First-principles data

## AlN(0001), with three F for every four top Al atoms, surface Al atom (bonded to 3 N, and to N of the adsorbate; 1.6 Å below the adsorbate-free surface's top heavy atom; one of 2 alike) beside intact adsorbed Hf(NMe2)4, coverage 1.00 per nm²
r²SCAN ΔSCF on r²SCAN+rVV10 geometries results
remark: its lab check passed, but had no case like this; the slab has an unscreened polarization field; partly dissociated, with a bond stretched by over 18%; the slab's own field lowers the top's lines by roughly 0.55 eV against the substrate's; its calibration, in a metal, may not carry over; a bond of the surface opens
Al 2p3/2 binding energy (referenced to the vacuum level of the adsorbate-free surface, calibrated to one measured line): 80.09 eV

## pristine am-Al<sub>2</sub>O<sub>3</sub> surface, surface Al atom (bonded to 4 O, and to N of the adsorbate; 1.2 Å below the adsorbate-free surface's top heavy atom) beside intact adsorbed pyridine, coverage = 0.90/nm2
r²SCAN ΔSCF on r²SCAN+rVV10 geometries results
remark: one small patch, and a learned potential made the glass; its calibration, in a metal, may not carry over; a bond of the surface opens
Al 2p3/2 binding energy (referenced to the vacuum level of the adsorbate-free surface, calibrated to one measured line): 80.38 eV